Simulation summary

stannite ZnCu2GeTe4, point defect Ta_Cu, 1 in 8 / HSE06 (remark: doubtful: it includes the strain energy of another functional's geometry) / substitution energy E_sub: 2.7 eV
wadsleyite (Mg2SiO4) (Imma), C substituting for Si, 1 in 8 / rMS-RPBEl (remark: doubtful: it includes the strain energy of another functional's geometry) / substitution energy E_sub: 6.1 eV
Ga4PtRu2 (I4/mmm, #139), point defect Cu_Pt, 1 in 4 / PBEsol / substitution energy E_sub: 1.0 eV
Ta5B2Si (Fmmm, #69), point defect Sn_Si, 1 in 4 / HSE06 / substitution energy E_sub: 2.6 eV